Formula	Symmetry	Case	Theory	Remark	Result
Al2CoIr2FeNb2	P-4m2	-	DFT-PBEsol	-	density of states within about 0.2 eV of the Fermi level 0.518 states/eV per atom; spin polarisation near the Fermi level 74.70 %; largest spin moment on one atom 1.317 μB
Co3FeN	Pm-3m	-	SCAN	-	density of states within about 0.2 eV of the Fermi level 0.586 states/eV per atom; spin polarisation near the Fermi level -73.19 %; largest spin moment on one atom 3.223 μB
In4Zn2La3	C2/m	-	vdW-DF2	-	density of states within about 0.2 eV of the Fermi level 0.722 states/eV per atom
cubic Laves phase uranium dialuminide	-	+3% [001] uniaxial strain, lateral dimensions fixed	TM	-	density of states within about 0.2 eV of the Fermi level 1.678 states/eV per atom; spin polarisation near the Fermi level 47.47 %; largest spin moment on one atom 2.335 μB; energy relative to the unstrained cell 10.20 meV/atom; uniaxial stress, positive in tension 5.681 GPa
TiZnCd2	P4/mmm	-	DFT-r2SCAN	doubtful: a missing or small moment may come from starting with too little spin, or none	density of states within about 0.2 eV of the Fermi level 0.858 states/eV per atom; mean Fermi velocity 3.452 10⁵ m/s
Ag2Au6GeSb	C2	-	DFT-r2SCAN	-	density of states within about 0.2 eV of the Fermi level 0.254 states/eV per atom
Ga2RuIr	Fm-3m	-	DFT-PBEsol	-	density of states within about 0.2 eV of the Fermi level 0.348 states/eV per atom; shear modulus (Hill average) 105.8 GPa; Young's modulus (Hill average) 276.8 GPa; elastic constant C11 384.0 GPa; elastic constant C12 167.6 GPa; elastic constant C44 104.3 GPa
PtRh3Ca2	R-3m	-	DFT-PBEsol	-	density of states within about 0.2 eV of the Fermi level 0.811 states/eV per atom
Al2Ga2N3P	Cm	-1% [001] uniaxial strain	DFT-PBEsol	-	density of states within about 0.2 eV of the Fermi level 0.028 states/eV per atom; energy relative to the unstrained cell 0.782 meV/atom; uniaxial stress, positive in tension -1.914 GPa
Cd2Zn4Mn	I4/mmm	-	r²SCAN+rVV10	not the ground state	density of states within about 0.2 eV of the Fermi level 0.477 states/eV per atom; spin polarisation near the Fermi level -30.84 %; largest spin moment on one atom 3.611 μB
NiMn3Hf2	R-3m	-	GAM	-	density of states within about 0.2 eV of the Fermi level 0.980 states/eV per atom
Al2Te5	C2/m	-	DFT-PBEsol	-	density of states within about 0.2 eV of the Fermi level 0.454 states/eV per atom